Computed values

When the tetragonal zinc tin arsenide (110)/tetragonal barium trisulfide (001) heterojunction is calculated with r2SCAN+rVV10 with HSE06 band edges, the valence offset (film less substrate) is 1.34 eV and the conduction offset (film less substrate) is -0.46 eV. When the cubic chromium nitride (100)/tetragonal nickel fluoride (101) heterojunction is calculated with r2SCAN+rVV10 with HSE06 band edges, the valence offset (film less substrate) is 3.12 eV and the conduction offset (film less substrate) is -1.25 eV. We ran r2SCAN+rVV10 with HSE06 band edges on the orthorhombic antimony trisulfide (100)/rutile-type cobalt(II) fluoride (100) heterojunction and found that its valence offset (film less substrate) is 1.00 eV and its conduction offset (film less substrate) is -2.19 eV. We ran r2SCAN+rVV10 with HSE06 band edges on the tetragonal BaHfN2(001)/cubic calcium selenide (100) heterojunction and found that its valence offset (film less substrate) is -0.21 eV and its conduction offset (film less substrate) is -0.91 eV. We ran r2SCAN+rVV10 with HSE06 band edges on the tetragonal Si3Ge(112) [diamond structure (110)]/orthorhombic perovskite barium titanate (010) heterojunction and found that its valence offset (film less substrate) is 3.16 eV and its conduction offset (film less substrate) is 0.47 eV. We ran r2SCAN+rVV10 with HSE06 band edges on Fm-3m K2SiF6(110) on Pbam Bi2Al4O9(010) and found that its valence offset (film less substrate) is -3.86 eV and its conduction offset (film less substrate) is 2.49 eV. We ran r2SCAN+rVV10 with HSE06 band edges on the cubic copper(I) bromide (100)/cubic gallium arsenide (100) heterojunction, coincidence cell 2 (remark: not checked against measurements) and found that its valence offset (film less substrate) is -0.08 eV and its conduction offset (film less substrate) is 0.80 eV. In the lab, the interface of GaAs with CuBr shows a valence band offset of 0.85 eV (in size, photoemission) and a conduction band offset of 0.74 eV (in size, photoemission). When the rhombohedral SrZrN2(10-14)/cubic germanium telluride (110) heterojunction is calculated with r2SCAN+rVV10 with HSE06 band edges, the valence offset (film less substrate) is -1.26 eV and the conduction offset (film less substrate) is -0.40 eV. We ran r2SCAN+rVV10 with HSE06 band edges on the rhombohedral Ge4As2Te7(0001)/cubic lead sulfide (111) heterojunction and found that its valence offset (film less substrate) is -0.18 eV. We ran r2SCAN+rVV10 with HSE06 band edges on the tetragonal cadmium tin phosphide (110)/cubic zinc selenide (110) heterojunction (remark: not checked against measurements) and found that its valence offset (film less substrate) is 0.58 eV and its conduction offset (film less substrate) is -0.57 eV. We ran r2SCAN+rVV10 with HSE06 band edges on the t-ZrO2(101)/trigonal GST(0001) heterojunction and found that its valence offset (film less substrate) is -3.39 eV and its conduction offset (film less substrate) is 1.97 eV. We ran r2SCAN+rVV10 with HSE06 band edges on the half-Heusler ZrCoBi(110)/cubic ScNiBi(110) heterojunction and found that its valence offset (film less substrate) is -0.80 eV and its conduction offset (film less substrate) is 0.29 eV. We ran r2SCAN+rVV10 with dielectric-dependent hybrid r2SCAN band edges on the tetragonal InGaP2(001) [zincblende (100)]/chalcopyrite magnesium germanium phosphide (001) heterojunction (remark: not checked against measurements) and found that its valence offset (film less substrate) is 0.33 eV and its conduction offset (film less substrate) is -0.04 eV. We ran r2SCAN+rVV10 with HSE06 band edges on the orthorhombic magnesium germanium nitride (010)/cubic gallium phosphide (110) heterojunction and found that its valence offset (film less substrate) is -1.59 eV and its conduction offset (film less substrate) is 0.36 eV. We ran r2SCAN+rVV10 with HSE06 band edges on I-42m Ag2BaGeS4(001) on Fm-3m GeTe(100) and found that its valence offset (film less substrate) is -0.88 eV and its conduction offset (film less substrate) is 0.46 eV. When the orthorhombic phosphorus(010)/tetragonal CdZnTe2(100) [zincblende (110)] heterojunction is calculated with r2SCAN+rVV10 with HSE06 band edges, the valence offset (film less substrate) is 0.66 eV and the conduction offset (film less substrate) is -0.47 eV. When the B3 aluminum antimonide (110)/tetragonal silver indium selenide (110) heterojunction, coincidence cell 4 is calculated with DFT-HSE06 (remark: this method missed its lab check), the valence offset (film less substrate) is 0.94 eV and the conduction offset (film less substrate) is 1.61 eV. We ran DFT-HSE06 on the tetragonal Ga2AsP(001) [zincblende (100)]/cubic copper(I) bromide (100) heterojunction, coincidence cell 2 (remark: not checked against measurements) and found that its valence offset (film less substrate) is 0.88 eV and its conduction offset (film less substrate) is 0.46 eV. When C2/c Y2SiO5(10-1) on P42/mnm ZnF2(110) is calculated with r2SCAN+rVV10 with HSE06 band edges, the valence offset (film less substrate) is 1.95 eV and the conduction offset (film less substrate) is 2.35 eV. We ran r2SCAN+rVV10 with HSE06 band edges on the rhombohedral chromium tribromide (0001)/cubic silicon(110) heterojunction and found that its valence offset (film less substrate) is -1.89 eV and its conduction offset (film less substrate) is 0.00 eV. We ran r2SCAN+rVV10 with HSE06 band edges on the orthorhombic Y3TaO7(110)/monoclinic lanthanum oxyorthosilicate (10-1) heterojunction and found that its valence offset (film less substrate) is 0.18 eV and its conduction offset (film less substrate) is -1.00 eV. When the tetragonal AlInAs2(112) [zincblende (110)]/B3 beryllium telluride (110) heterojunction is calculated with r2SCAN+rVV10 with HSE06 band edges (remark: not checked against measurements), the valence offset (film less substrate) is 0.20 eV and the conduction offset (film less substrate) is -0.79 eV. When the t-HfO2(001)/cubic scandium nitride (100) heterojunction is calculated with r2SCAN+rVV10 with HSE06 band edges, the valence offset (film less substrate) is -3.01 eV and the conduction offset (film less substrate) is 2.37 eV. We ran r2SCAN+rVV10 with HSE06 band edges on I4/mmm Bi2O2Te(101) on P2/c LuTaO4(010) and found that its valence offset (film less substrate) is 4.45 eV.